Computed values

When AsO$_{3}$Rb (space group Pm$\bar{3}$m) is calculated with revPBE, the DOS near E$_{F}$ (about ±0.4 eV) is 0.406 states/eV per atom.
We ran r2SCAN on the (11-20) surface of ilmenite CdSnO3 (space group R-3) (8.2 Å film) (remark: doubtful: it includes the strain energy of another functional's geometry) and found that its surface energy γ is 1.3 J/m2.
We ran PBEsol on the (10-10) surface of WMoSi2 (space group P-3m1) (10.7 Å film) and found that its mean nearest-neighbour distance is 2.467 Å, its separation of the film's two opposite outermost atomic planes is 9.741 Å and its shortest nearest-neighbor distance is 2.439 Å.
When a neutral Se vacancy (site 5 of 5) in Bi6TeSe5 (space group P3m1) (36-atom cell) is calculated with PBEsol+D3(BJ), the calculated energy gap between occupied and unoccupied states is 0.021 eV.
When a zinc atom occupying a gallium lattice site (site 2 of 3) in ordered Ga$_{0.5}$Al$_{0.5}$As (space group P3m1) (substituted fraction x = 1/9) is calculated with PBEsol, the cell length a is 3.988 Å, the lattice parameter c is 19.82 Å, the mean distance between the dopant and its 4 nearest neighbours is 2.440 Å and the change in average atomic volume is -0.224 %.
When a sheet of NbWS2Te2 is calculated with PBEsol, the workfunction is 5.6 eV.
When a (001)-oriented surface of AlCu$_{5}$ (space group P2/m) (19.0 Å slab) is calculated with EAM (force field), the surface energy γ is 1.3 J/m2.
We ran r2SCAN on the (100) surface of B2Te5 (space group I4/m) (7.6 Å film) and found that its E$_{vac}$ − E$_{CBM}$ is 4.1 eV.
We ran PET-MAD-S 1.6+D3(BJ) (machine-learned potential) on a silicon atom occupying an aluminum lattice site (next to 4 As) in ordered AlP$_{0.6}$As$_{0.4}$ (space group I$\bar{4}$m2) (substituted fraction x = 1/25) and found that its substitutional energy is 0.9 eV.
Measurements on MgS (Fm-3m) find a bulk modulus of 78.9 GPa. We ran PBEsol on wurtzite MgS (space group P6$_{3}$mc) and found that its bulk modulus K is 58 GPa.
When Li$_{2}$O$_{5}$SiZr (space group P4/nmm) is calculated with revTPSS (remark: doubtful: it includes the strain energy of another functional's geometry), the formation energy per atom is -2.8 eV per atom.
When a (11$\bar{2}$0)-oriented surface of trigonal CTi$_{2}$ (space group R$\bar{3}$m) (4.6 Å slab) is calculated with PBEsol, the workfunction is 3.3 eV.
We ran MACE-MPA-0 (machine-learned potential) on a (11$\bar{2}$0)-oriented surface of BiCu (space group P6$_{3}$/mmc) (4.4 Å slab) and found that its surface energy γ is 0.5 J/m2.
When CHf$_{2}$N$_{2}$V (space group Imm2) is calculated with PET-OMat-S (machine-learned potential) (remark: not the ground state; without LO-TO splitting), the highest phonon wavenumber at q = 0 (without LO–TO splitting) is 647 cm-1.
When a (010)-oriented surface of ordered BiSbSe$_{1.5}$Te$_{1.5}$ (space group Cm) (4.2 Å slab) is calculated with PBE, the E$_{vac}$ − E$_{CBM}$ is 3.5 eV.
When a (100)-oriented surface of GeSiW (space group Cmmm) (7.0 Å slab) is calculated with vdW-DF2 (remark: doubtful: it includes the strain energy of another functional's geometry), the surface energy γ is 1.3 J/m2.
We ran PW91 on ordered HfGe$_{0.5}$Si$_{0.5}$O$_{4}$ (space group I$\bar{4}$) (remark: doubtful: it includes the strain energy of another functional's geometry) and found that its formation energy per atom is -2.9 eV per atom.
We ran PBE on a film, in (110) orientation, of BCV$_{2}$ (≈8-Å-thick layer, film plane {100} in the underlying cubic frame) and found that its workfunction is 4.6 eV.
We ran HSE06@PBE on an ultrathin sheet of GeSb$_{2}$Te$_{4}$ (remark: doubtful) and found that its E$_{vac}$ − E$_{CBM}$ is 4.0 eV.
We ran LDA on InAl2GaO6 (space group R3) and found that its m$_{e}$* is 0.33 mₑ.
We ran PBE on a copper atom occupying a nickel lattice site (site 2 of 2) in MgNi$_{4}$S$_{8}$ (space group R$\bar{3}$m) (substituted fraction x = 1/8) and found that its cell length a is 6.782 Å, its lattice parameter c is 18.05 Å, its mean distance between the dopant and its 6 nearest neighbours is 2.396 Å and its change in average atomic volume is 1.471 %.
When the (0001) surface of TaMo4 (space group R-3m) (9.1 Å film) is calculated with PBE (remark: doubtful: it includes the strain energy of another functional's geometry), the surface energy γ is 2.9 J/m2.
We ran PBEsol on SnGeSi2O8 (space group C2) and found that its formation energy per atom is -2.2 eV per atom.
We ran LDA on Al$_{8}$Co$_{4}$Ni$_{2}$PtRh (space group I4/mmm) (remark: doubtful: it includes the strain energy of another functional's geometry) and found that its E$_{mix}$ (ref. RhCo$_{2}$NiAl$_{4}$ and PtCo$_{2}$NiAl$_{4}$, both P4/mmm) is 0.880 meV atom⁻¹.